With PET-MAD-S 1.6 (machine-learned potential), we obtain for Nb<sub>3</sub>Ru<sub>4</sub>Al (P4/mmm, #123) (remark: without LO-TO splitting) a top zone-centre optical mode of 348 cm^-1.
With DFT-r2SCAN, we obtain for lead incorporated on the niobium sublattice (PbNb) in Ta<sub>2</sub>NbN<sub>3</sub> (P-6, #174) (sublattice concentration 1/6) a substitution energy of 8.09 eV.